monoclinic BaCdO8S2 in C2/m by r2SCAN shifted to the HSE06 gap => threshold energy for direct absorption of 1 per micrometer 7.26 eV, computed E_onset − Eg 0.91 eV, threshold energy for direct absorption of 10 per micrometer 7.64 eV, direct absorption coefficient at 589 nm 0.00 per μm, ideal solar cell efficiency for a 0.5 μm thick absorber with direct absorption only 0.0 %
tetragonal F6Mg2V in P4_2/mnm by r2SCAN+U shifted to the HSE06 gap => threshold energy for direct absorption of 1 per micrometer 7.69 eV, computed E_onset − Eg 3.80 eV, threshold energy for direct absorption of 10 per micrometer 9.62 eV, direct absorption coefficient at 589 nm 0.00 per μm, ideal solar cell efficiency for a 0.5 μm thick absorber with direct absorption only 0.0 %
triclinic C12H28Cl2CuN4O2 in P-1 by r2SCAN+rVV10 shifted to the HSE06 gap => threshold energy for direct absorption of 1 per micrometer 3.36 eV, computed E_onset − Eg 0.23 eV, threshold energy for direct absorption of 10 per micrometer 5.48 eV, direct absorption coefficient at 589 nm 0.00 per μm, ideal solar cell efficiency for a 0.5 μm thick absorber with direct absorption only 1.5 %
LiHgPS4 in I-4 by r2SCAN shifted to the HSE06 gap => threshold energy for direct absorption of 1 per micrometer 3.58 eV, computed E_onset − Eg 0.23 eV, threshold energy for direct absorption of 10 per micrometer 3.89 eV, direct absorption coefficient at 589 nm 0.00 per μm, ideal solar cell efficiency for a 0.5 μm thick absorber with direct absorption only 0.9 %
orthorhombic Cl4GaNa in P2_12_12_1 by r2SCAN+rVV10 shifted to the HSE06 gap => threshold energy for direct absorption of 1 per micrometer 5.92 eV, computed E_onset − Eg 0.03 eV, threshold energy for direct absorption of 10 per micrometer 6.49 eV, direct absorption coefficient at 589 nm 0.00 per μm, ideal solar cell efficiency for a 0.5 μm thick absorber with direct absorption only 0.0 %
RbCuCdSe2 in Cmme by r2SCAN+rVV10 shifted to the HSE06 gap => threshold energy for direct absorption of 1 per micrometer 3.52 eV, computed E_onset − Eg 0.89 eV, threshold energy for direct absorption of 10 per micrometer 3.79 eV, direct absorption coefficient at 589 nm 0.00 per μm, ideal solar cell efficiency for a 0.5 μm thick absorber with direct absorption only 1.2 %
SrPdF4 in I4/mcm by r2SCAN shifted to the HSE06 gap => threshold energy for direct absorption of 1 per micrometer 3.91 eV, computed E_onset − Eg 0.30 eV, threshold energy for direct absorption of 10 per micrometer 7.15 eV, direct absorption coefficient at 589 nm 0.00 per μm, ideal solar cell efficiency for a 0.5 μm thick absorber with direct absorption only 0.2 %
rhombohedral AgCl6LiMn2 in R3 by r2SCAN+U shifted to the HSE06 gap => threshold energy for direct absorption of 1 per micrometer 5.14 eV, computed E_onset − Eg 0.28 eV, threshold energy for direct absorption of 10 per micrometer 5.40 eV, direct absorption coefficient at 589 nm 0.00 per μm, ideal solar cell efficiency for a 0.5 μm thick absorber with direct absorption only 0.0 %
monoclinic Mn5O10Si2 in P2_1/c by r2SCAN+U shifted to the HSE06 gap => threshold energy for direct absorption of 1 per micrometer 2.90 eV, computed E_onset − Eg 0.04 eV, threshold energy for direct absorption of 10 per micrometer 3.01 eV, direct absorption coefficient at 589 nm 0.00 per μm, ideal solar cell efficiency for a 0.5 μm thick absorber with direct absorption only 5.7 %
monoclinic NpO4Tl in C2/c by r2SCAN shifted to the HSE06 gap => threshold energy for direct absorption of 1 per micrometer 3.16 eV, computed E_onset − Eg 0.14 eV, threshold energy for direct absorption of 10 per micrometer 3.61 eV, direct absorption coefficient at 589 nm 0.00 per μm, ideal solar cell efficiency for a 0.5 μm thick absorber with direct absorption only 2.6 %
orthorhombic F5KMgTl2 in Immm by r2SCAN shifted to the HSE06 gap => threshold energy for direct absorption of 1 per micrometer 4.67 eV, computed E_onset − Eg 0.24 eV, threshold energy for direct absorption of 10 per micrometer 4.72 eV, direct absorption coefficient at 589 nm 0.00 per μm, ideal solar cell efficiency for a 0.5 μm thick absorber with direct absorption only 0.0 %
orthorhombic BiCaO5Ta in Pbca by r2SCAN shifted to the HSE06 gap + spin-orbit coupling => threshold energy for direct absorption of 1 per micrometer 4.18 eV, computed E_onset − Eg 0.15 eV, threshold energy for direct absorption of 10 per micrometer 4.59 eV, direct absorption coefficient at 589 nm 0.00 per μm, ideal solar cell efficiency for a 0.5 μm thick absorber with direct absorption only 0.0 %
PbBi2CdO6 in R3 by r2SCAN shifted to the HSE06 gap => threshold energy for direct absorption of 1 per micrometer 3.05 eV, computed E_onset − Eg 0.12 eV, threshold energy for direct absorption of 10 per micrometer 3.44 eV, direct absorption coefficient at 589 nm 0.00 per μm, ideal solar cell efficiency for a 0.5 μm thick absorber with direct absorption only 3.7 %
monoclinic Nd2O6W in C2/c by r2SCAN shifted to the HSE06 gap (remark: 4f levels left out) => threshold energy for direct absorption of 1 per micrometer 4.64 eV, computed E_onset − Eg 0.50 eV, threshold energy for direct absorption of 10 per micrometer 5.13 eV, direct absorption coefficient at 589 nm 0.00 per μm, ideal solar cell efficiency for a 0.5 μm thick absorber with direct absorption only 0.0 %
triclinic Cl8PbSn2Zn in P-1 by r2SCAN+rVV10 shifted to the HSE06 gap => threshold energy for direct absorption of 1 per micrometer 3.93 eV, computed E_onset − Eg 0.10 eV, threshold energy for direct absorption of 10 per micrometer 4.15 eV, direct absorption coefficient at 589 nm 0.00 per μm, ideal solar cell efficiency for a 0.5 μm thick absorber with direct absorption only 0.1 %
C30H38N4O6S2 in P-1 by r2SCAN+rVV10 shifted to the HSE06 gap => threshold energy for direct absorption of 1 per micrometer 4.28 eV, computed E_onset − Eg 0.06 eV, threshold energy for direct absorption of 10 per micrometer 4.63 eV, direct absorption coefficient at 589 nm 0.00 per μm, ideal solar cell efficiency for a 0.5 μm thick absorber with direct absorption only 0.0 %
triclinic C9H17CoN6 in P-1 by r2SCAN+rVV10 shifted to the HSE06 gap => threshold energy for direct absorption of 1 per micrometer 5.84 eV, computed E_onset − Eg 0.11 eV, threshold energy for direct absorption of 10 per micrometer 6.81 eV, direct absorption coefficient at 589 nm 0.00 per μm, ideal solar cell efficiency for a 0.5 μm thick absorber with direct absorption only 0.0 %
hexagonal As3GdMn3Na3O15 in P6_3/m by r2SCAN+U shifted to the HSE06 gap => threshold energy for direct absorption of 1 per micrometer 3.20 eV, computed E_onset − Eg 0.16 eV, threshold energy for direct absorption of 10 per micrometer 4.48 eV, direct absorption coefficient at 589 nm 0.00 per μm, ideal solar cell efficiency for a 0.5 μm thick absorber with direct absorption only 2.6 %
monoclinic Br5MnNaPb in C2/c by r2SCAN+U+rVV10 shifted to the HSE06 gap => threshold energy for direct absorption of 1 per micrometer 4.11 eV, computed E_onset − Eg 0.01 eV, threshold energy for direct absorption of 10 per micrometer 4.41 eV, direct absorption coefficient at 589 nm 0.00 per μm, ideal solar cell efficiency for a 0.5 μm thick absorber with direct absorption only 0.0 %
Lu3NbO7 in P-1 by r2SCAN shifted to the HSE06 gap => threshold energy for direct absorption of 1 per micrometer 4.62 eV, computed E_onset − Eg 0.30 eV, threshold energy for direct absorption of 10 per micrometer 5.11 eV, direct absorption coefficient at 589 nm 0.00 per μm, ideal solar cell efficiency for a 0.5 μm thick absorber with direct absorption only 0.0 %
orthorhombic As2O6S in P2_12_12 by r2SCAN+rVV10 shifted to the HSE06 gap => threshold energy for direct absorption of 1 per micrometer 6.07 eV, computed E_onset − Eg 0.28 eV, threshold energy for direct absorption of 10 per micrometer 6.12 eV, direct absorption coefficient at 589 nm 0.00 per μm, ideal solar cell efficiency for a 0.5 μm thick absorber with direct absorption only 0.0 %
triclinic C26H24N2O10S2Zn in P-1 by r2SCAN+rVV10 shifted to the HSE06 gap => threshold energy for direct absorption of 1 per micrometer 3.63 eV, computed E_onset − Eg 0.08 eV, threshold energy for direct absorption of 10 per micrometer 3.86 eV, direct absorption coefficient at 589 nm 0.00 per μm, ideal solar cell efficiency for a 0.5 μm thick absorber with direct absorption only 0.8 %
trigonal Ba2O6PdPt in P-3m1 by r2SCAN shifted to the HSE06 gap => threshold energy for direct absorption of 1 per micrometer 3.11 eV, computed E_onset − Eg 0.25 eV, threshold energy for direct absorption of 10 per micrometer 3.20 eV, direct absorption coefficient at 589 nm 0.00 per μm, ideal solar cell efficiency for a 0.5 μm thick absorber with direct absorption only 3.1 %
Y2MgVO6 in C2/m by r2SCAN+U shifted to the HSE06 gap => threshold energy for direct absorption of 1 per micrometer 3.91 eV, computed E_onset − Eg 0.90 eV, threshold energy for direct absorption of 10 per micrometer 4.79 eV, direct absorption coefficient at 589 nm 0.00 per μm, ideal solar cell efficiency for a 0.5 μm thick absorber with direct absorption only 0.7 %
orthorhombic Cu2Lu2O5 in Pna2_1 by r2SCAN shifted to the HSE06 gap => threshold energy for direct absorption of 1 per micrometer 3.66 eV, computed E_onset − Eg 0.03 eV, threshold energy for direct absorption of 10 per micrometer 4.27 eV, direct absorption coefficient at 589 nm 0.00 per μm, ideal solar cell efficiency for a 0.5 μm thick absorber with direct absorption only 0.6 %
monoclinic FHIK in Cm by r2SCAN+rVV10 shifted to the HSE06 gap => threshold energy for direct absorption of 1 per micrometer 5.31 eV, computed E_onset − Eg 0.04 eV, threshold energy for direct absorption of 10 per micrometer 6.07 eV, direct absorption coefficient at 589 nm 0.00 per μm, ideal solar cell efficiency for a 0.5 μm thick absorber with direct absorption only 0.0 %
monoclinic C4H2CsN3O4 in P2_1/c by r2SCAN+rVV10 shifted to the HSE06 gap => threshold energy for direct absorption of 1 per micrometer 5.22 eV, computed E_onset − Eg 0.26 eV, threshold energy for direct absorption of 10 per micrometer 5.42 eV, direct absorption coefficient at 589 nm 0.00 per μm, ideal solar cell efficiency for a 0.5 μm thick absorber with direct absorption only 0.0 %
triclinic NbO7Y3 in P-1 by r2SCAN shifted to the HSE06 gap => threshold energy for direct absorption of 1 per micrometer 4.78 eV, computed E_onset − Eg 0.32 eV, threshold energy for direct absorption of 10 per micrometer 5.10 eV, direct absorption coefficient at 589 nm 0.00 per μm, ideal solar cell efficiency for a 0.5 μm thick absorber with direct absorption only 0.0 %
monoclinic Cu4NaO12Te2Tl3 in C2/m by r2SCAN shifted to the HSE06 gap => threshold energy for direct absorption of 1 per micrometer 3.30 eV, computed E_onset − Eg 0.21 eV, threshold energy for direct absorption of 10 per micrometer 3.66 eV, direct absorption coefficient at 589 nm 0.00 per μm, ideal solar cell efficiency for a 0.5 μm thick absorber with direct absorption only 2.1 %
monoclinic KMnO2 in P2_1/m by r2SCAN+U shifted to the HSE06 gap => threshold energy for direct absorption of 1 per micrometer 4.09 eV, computed E_onset − Eg 0.17 eV, threshold energy for direct absorption of 10 per micrometer 4.88 eV, direct absorption coefficient at 589 nm 0.00 per μm, ideal solar cell efficiency for a 0.5 μm thick absorber with direct absorption only 0.0 %
tetragonal F2Zn in P4_2/nmc by r2SCAN shifted to the HSE06 gap => threshold energy for direct absorption of 1 per micrometer 6.60 eV, computed E_onset − Eg 0.28 eV, threshold energy for direct absorption of 10 per micrometer 7.27 eV, direct absorption coefficient at 589 nm 0.00 per μm, ideal solar cell efficiency for a 0.5 μm thick absorber with direct absorption only 0.0 %
triclinic CuNpO8Te2 in P-1 by r2SCAN+rVV10 shifted to the HSE06 gap => threshold energy for direct absorption of 1 per micrometer 3.11 eV, computed E_onset − Eg 0.27 eV, threshold energy for direct absorption of 10 per micrometer 3.62 eV, direct absorption coefficient at 589 nm 0.00 per μm, ideal solar cell efficiency for a 0.5 μm thick absorber with direct absorption only 3.2 %